Simulation summary

[DFT-HSE06] Ca2OSe [Pmmm]: calculated least direct gap = 2.64 eV, calculated band gap with spin-orbit coupling = 2.61 eV
[r²SCAN+rVV10] triclinic ZnI₂ [P1]: calculated least direct gap = 2.86 eV [experimental value: ZnI2 (I41/acd): band gap = 4.75 eV]